| formula | symmetry | system | method | remark | result |
|---|---|---|---|---|---|
| Ge | - | Se_Ge center, N↑ − N↓ equivalent to 0 μB at q = +2 and 1 μB at q = +1 | HISS | such values missed their lab check | energy released on relaxing charge state +2 from the equilibrium geometry of charge state +1 to its own 0.03 eV; S (q = +2, from the q = +1 geometry) 1.3; ħΩ (charge +2, +2/+1 configuration coordinate) 21 meV; energy released on relaxing charge state +1 from the equilibrium geometry of charge state +2 to its own 0.03 eV; S (q = +1, from the q = +2 geometry) 1.3; ħΩ (charge +1, +2/+1 configuration coordinate) 21 meV |
| bond-breaking step CO2* → CO* + O* on oxygen-precovered ruthenium (10-15), 8.9 O nm⁻² | - | surface cell area 1.35 nm² | harmonic transition-state theory on RPBE//rev-vdW-DF2 | the barrier may be too high, as the path starts above the reactants' lowest state; the layer rearranges into a higher form than its reference, and a lower one may exist; the search may have missed a lower arrangement of the layer | log10 of the probability of reaction per impinging gas molecule at 300 °C, provided the layer does not block it -16.2 |
| regular indium-oxygen bond near the interface of amorphous Al2O3 on amorphous In3GaZn2O8 | - | 3.3 Å into the amorphous In3GaZn2O8 from interface 2, total charge 0, reaction: among the atoms of In-O + HF, a step that breaks Zn-O and O-H and forms Zn-O, Zn-O and O-H | r²SCAN | one path at one site in one model; a more direct path may be much lower; only H's modes are counted; not checked against measurements | zero-point energy correction to the forward activation energy, with hydrogen -0.080 eV; change in forward barrier height due to zero-point energy, deuterated -0.057 eV; zero-point correction to the reverse barrier with hydrogen -0.073 eV; ΔZPE of the reverse barrier with deuterium -0.052 eV; zero-point vibrational energy (ZPVE) correction to the energy of reaction, with H -0.007 eV; ZPE correction to ΔE_rxn with D in place of H -0.005 eV |
| amorphous SiOCN with 11% H (modelled as Si40O40N18C10H14) | - | one Ar atom, at one cell's lowest site, centred 2.83 Å from the nearest atom of the undisturbed glass, closest contact Ar to H 2.83 Å | PBE0-D3(BJ) on r2SCAN+rVV10 geometries | not checked against measurements; the glass is a bond-switching model | dissolution energy (referenced to the free gas, negative if favorable) -0.27 eV |
| hydrolytic cleavage of the Si-O bond in aqueous Si(OSiH3)(CH3)2-OSiH3 (a cluster representing a low-k OSG dielectric) | - | extra explicit H2O: 3, medium: pure water, mechanism: associative | r2SCAN-D4/SMD//B3LYP-D4 | this method missed its lab check | maximum Gibbs energy rise from the reactants or any minimum to a later transition state at 25 °C 122.2 kJ mol⁻¹; per-bond log10 TST rate (rate in s⁻¹) in water alone at T = 25 °C -8.6 |
| a-InGaZnO (In:Ga:Zn = 2:1:2) | - | Ga atom (with a share of the trapped electrons; neighbours O at 1.88, 1.90 and 1.92 Å; nearest metal In at 2.59 Å; 2.57 Å from the defect) at an O vacancy holding one H (charge -1; as H on metal; the missing O was bonded to 2 Ga and 1 Zn; nearest metals Zn at 1.7 Å, Ga at 1.8 Å, Ga at 2.6 Å, Zn at 2.9 Å and In at 3.2 Å) | r²SCAN | not checked against measurements; a learned potential made the glass; it may ionize in a larger cell; metals trap two of the electrons, and in HSE06 such forms are almost never as stable as charge +1; includes a lasting rearrangement of the glass; without the cell's charged background, about 0.2 eV higher per unit of positive charge; with the core hole its sign may differ | initial-state contribution to the Ga 1s binding energy shift from the average over Ga atoms in the defect-free film 0.15 eV; initial-state Ga 1s core-level binding energy shift relative to the same atom in the defect-free structure -0.03 eV |
| a Si dangling bond (backed by two Si and one O) near the interface of Hf0.5Zr0.5O2/SiO2 on Si(001) | - | 0.5 Å into the Si from interface 4, the lower (001) face of Si against SiO2, total charge 0, reaction: Si• + H2 → Si-H + H | r2SCAN+rVV10 | one path at one site in one model; the released atom ends up bonded, not free; the same calculation in HSE06 missed its lab check | E_a,fwd 1.08 eV; E_TS − E_FS 1.41 eV; total-energy change from initial to final state -0.34 eV |
| tetragonal (P42/nmc) HfO2 with Mg on 3.12% of the cation sites and compensating vacancies on 1.56% of the O sites | - | clamped to the polar phase's (001) plane at 0% biaxial strain, in its own lowest orientation, one quasi-random Hf31MgO63 cell | PBEsol | not checked against measurements; the tetragonal cell is distorted, and is tetragonal only on average | orientationally averaged ε_∞ 5.04 |
| polar Pca2₁ phase of HfO2 with 6.25 cat.% Ce | - | (001) film, -3% biaxial strain, one Hf30Ce2O64 SQS | r²SCAN | not checked against measurements | ⟨ε^S⟩, static relative permittivity 20.7; film k value (static, out-of-plane, fixed strain) 22.4; orientationally averaged ε_∞ 4.88; ε_a at fixed strain (static, long axis) 18.3; clamped static relative permittivity along b 21.4; clamped static relative permittivity along the polar axis c 22.4 |
| the aqueous cleavage of the Ge-H bond of GeH2(SiH3)-H (a cluster model of SiGe) by OH⁻ | - | 3 further explicit waters, etchant at 1 mol/L, direct path with no adduct | r2SCAN-D4/SMD//B3LYP-D4 | this method missed its lab check; ωB97M-V's barriers for Ge and SiGe are far above those from measured etch rates | maximum Gibbs energy rise from the reactants or any minimum to a later transition state at 25 °C 119.2 kJ mol⁻¹; lg(k/s⁻¹) per bond from Eyring theory at 25 °C and c(etchant) = 1 mol/L -8.1 |
| gas-phase reaction SbBr3 + HF → SbFBr2 + HBr | - | - | CCSD(T)//PBE0-D3(BJ) | not checked against measurements | ΔH_rxn at 298 K 31.2 kJ mol⁻¹ |
| 180° domain wall of (100) orientation in HfO2 in its polar orthorhombic Pca2_1 structure | - | no reversal of the tetragonal pattern, no shift of the polar layers, a strained +3% and b strained 0% in the plane normal to the polar axis | HSE06 on r2SCAN+rVV10 geometries | not checked against measurements | computed energy gap (of a single domain, on the supercell's k-mesh) 6.11 eV; computed energy gap (with the walls, on the supercell's k-mesh) 6.10 eV; VBM shift relative to a single domain 0.03 eV; change in conduction band minimum from the single-domain value 0.01 eV |
| a-Al2O3 slab with 7.2 surface OH per nm² | - | reaction Mo(cht)(CO)3 → Mo(cht)(CO)2* + CO (Mo(cht)(CO)3 = tricarbonyl(cycloheptatriene)molybdenum) at a full inhibitor layer of acetic acid (bound by AcOH + OH* → C2H3O2* + H2O; 5.4 per nm²), 1.11 nm² supercell, gas pressure 10 Pa | transition-state theory on optB88-vdW//r2SCAN+rVV10 | not checked against measurements; a surface atom is drawn up, over an unknown barrier; from a constrained structure, not a true saddle; one patch of a glass that a learned potential made; the final products' energy is unknown; the reference layer relaxed to a lower form; the slab has a lower form; with estimated vibrations | log₁₀ of the net reaction rate per surface site (s⁻¹) at 150 °C, side reactions ignored -36.7; log₁₀ of the net reaction rate per surface site (s⁻¹) at 250 °C, side reactions ignored -30.1; log₁₀ of the net reaction rate per surface site (s⁻¹) at 350 °C, side reactions ignored -25.6 |
| monoclinic ZrO2 (P21/c) containing Ta substituents at 12.5% of cation sites, with charge neutrality kept by cation vacancies at 3.12% of cation sites | - | zero stress, one Zr27Ta4O64 special quasirandom structure (SQS) | HSE06 | not checked against measurements | computed energy gap (counting any defect levels) 5.10 eV |
| clean Cu(111) | - | (cyclopentadienyl)tris(dimethylamido)hafnium adsorbed on a full inhibitor layer of pivalic acid (bound by tBuCOOH → C5H9O2* + ½ H2; 3.4 per nm²), 1.48 nm² supercell, gas pressure 10 Pa | transition-state theory on r2SCAN+rVV10 | not checked against measurements; with estimated vibrations | log10 θ_eq of the intact molecule at 250 °C, neglecting reactions -10.1 |
| freestanding ZrO2 membrane with (-111) faces and 5 cation layers, derived from the monoclinic P21/c polymorph | - | 1 NH3 adsorbed on each surface per 44 Å² cell | LDA on r2SCAN+rVV10 geometries | not checked against measurements | γ_surf (mean of both faces, relative to the crystal and free NH3 at 0 K) 0.78 J/m²; relative energy ΔE taking the bulk m-phase (P21/c) and isolated NH3 at 0 K as zero 215.7 meV per cation; total-energy change on adsorption per NH3 added to the pristine slab (negative if stabilizing) -1.426 eV |
| loss of Cl⁻ from gaseous SiH2Cl2⁻ to give SiH2Cl | - | - | ωB97M-V//ωB97X-D3(BJ) | not checked against measurements | ΔE of dissociation at 0 K 1.44 eV |
| one Mo atom on free-standing monolayer graphene with a single C vacancy at 2% biaxial stretching | - | as adsorbed | r2SCAN+rVV10 | - | net Bader charge of Mo 1.23 e; atomic moment of molybdenum by Hirshfeld analysis 1.74 μB; net spin moment 2 μB; minimum Mo–C separation 1.95 Å |
| gaseous CH2BrI⁻ | - | doublet, in loosely held pieces, anion of: bromoiodomethane | ωB97X-D3(BJ) | - | minimum internuclear distance r_min(C–H) 1.078 Å; distance between the carbon and bromine atoms 1.864 Å; distance between the carbon and iodine atoms 3.682 Å |
| scission of CH3NC(CH2)NCH3* into CH3NC(CH2)NCH2* and H* on Si-terminated MnP-type RhSi(011) (cell axes ordered b < a < c) | - | - | rev-vdW-DF2 | not checked against measurements | reaction energy at infinite separation of the adsorbed species 0.46 eV |
| atomic C adsorbed on Si-terminated, (111)-oriented C54-TiSi2 precovered with 13.2 × 10¹⁴ Si atoms/cm² | - | surface cell area 1.36 nm² | rev-vdW-DF2 | the search may have missed a lower arrangement of the layer | net charge of the adsorbed species by Bader analysis -2.50 e; ΔΦ_ads -0.16 eV; highest unscaled harmonic adsorbate frequency ω_max 708 cm⁻¹ |
| gaseous SbCl5 | - | name: antimony pentachloride | ωB97M-V//ωB97X-D3(BJ) | - | energy of the optimised cation relative to the vertically ionised molecule -1.07 eV; ΔE_relax (anion, neutral geometry → anion geometry) -1.07 eV |
| a-SiO2 slab with 4.1 surface OH per nm² | - | reaction O-H* + Si2Cl6 → O-SiCl3* + SiHCl3, 1.45 nm² supercell | ωB97M-V//r2SCAN+rVV10 | r2SCAN+rVV10 missed its lab check on barriers; a lower path may exist; one patch of a glass that a learned potential made; the slab has a lower form | surface reaction barrier starting from the adsorbed state 1.78 eV; transition-state energy relative to the separated reactants 0.94 eV |
| amorphous Si3N4 surface with 4.3 NH2 and 4.3 NH groups per nm² | - | Si atom (bonded to 2 H and 2 Cl, and to N of the surface) of intact adsorbed SiH2Cl2, coverage 0.86 × 10¹⁴ cm⁻² | r2SCAN ΔSCF on r2SCAN+rVV10 geometries | not checked against measurements; one small patch, and a learned potential made the glass; the surface is metastable, as it has a lower form | Si 2p3/2 core-electron binding energy shift (ΔCEBE) from Si attached to 2 H and 2 Cl in an isolated SiH2Cl2 molecule -2.94 eV; initial-state component of the Si 2p3/2 chemical shift with respect to silicon bonded to 2 hydrogen and 2 chlorine atoms in gaseous SiH2Cl2 -1.47 eV; final-state (relaxation) contribution to the Si 2p3/2 binding-energy shift vs Si bound to 2 H and 2 Cl in gaseous SiH2Cl2 -1.47 eV |
| clean Mo(110) | - | Cl atom (bonded to 3 Mo of the surface; one of 2 alike) of the adsorbed product of the step TiCl3* → TiCl2* + Cl* (earlier: TiCl4 dissociates at its bond to Cl), coverage 0.89 × 10¹⁴ cm⁻² | RPBE ΔSCF on r2SCAN+rVV10 geometries | its lab check passed, but had no case like this; the product may have lower forms | Cl 2p3/2 binding energy (referenced to the Fermi level, calibrated to one measured line) 199.39 eV |
| h-BN | P6_3/mmc | Si_i center | r2SCAN+rVV10 with HSE06 band edges | a lower state may be missing | highest stable charge state 2 e |
| process HOCl + SiH(SiH3)3 → HCl + Si(OH)(SiH3)3 in the aqueous phase | - | undissociated solutes at 1 mol L⁻¹ in pure water, no explicit solvent molecules | r2SCAN-D4/SMD//B3LYP-D4 | checked against only a few measurements | reaction free energy at 25 °C -306.1 kJ mol⁻¹ |
| Zn5Ca | P6/mmm | - | RPBE | not checked against measurements | G/A (ballistic) across (0001) 0.586 ×10¹⁵ S/m²; G/A (ballistic) across (10-10) 0.555 ×10¹⁵ S/m²; G/A (ballistic) across (11-20) 0.582 ×10¹⁵ S/m²; G/A (ballistic) across (10-11) 0.653 ×10¹⁵ S/m²; ⟨G/A⟩ in the ballistic limit, averaged over all plane normals 0.619 ×10¹⁵ S/m² |
| TaAs | I4_1md | suspended (100)-oriented film, 0.69 nm in thickness,, number of atomic layers: 4, T: 300 K, transport axis: [001] | PBEsol on rescaled r2SCAN geometries | not checked against measurements; very sensitive to the Fermi level | Sharvin conductance per unit width 1.15 G₀/nm; ballistic conductance per unit cross-sectional area 0.131 ×10¹⁵ S/m²; bulk-normalized ballistic conductance per area 6.84; bulk-normalized conductivity (CRTA, same τ as bulk) 4.46 |
| amorphous InGaZnO4 cooled from the melt at 3 K/ps | - | O atom (bonded to 3 In and 1 Ga; 3.86 Å from the defect) at an O vacancy holding one H (charge +1; as H on metal; the missing O was bonded to 2 In and 1 Ga; nearest metals Ga at 1.8 Å, In at 2.0 Å, In at 2.4 Å, Zn at 3.2 Å and Zn at 3.3 Å) | LAK on r2SCAN geometries | such values missed their lab check; a learned potential made the glass | ¹⁷O C_Q -2.48 MHz |
| H2O adsorbed on the Pt(111) surface | - | - | rev-vdW-DF2 | this method missed its lab check | adsorption energy ΔE_ads (exothermic negative) -0.40 eV |
| Cu substituting for Ru at the coincidence interface of RuAl(110) with N-terminated TiN(111) | - | one solute atom per 1.64 nm², matched at 13:21 surface cells, rotated by 11.3°, TiN strained by 1.7% and -1.2% | RPBE | not checked against measurements; an idealized interface, with no sites tried inside the TiN | lowest segregation energy, referenced to a substitutional site in bulk RuAl (negative values favour segregation) -0.40 eV |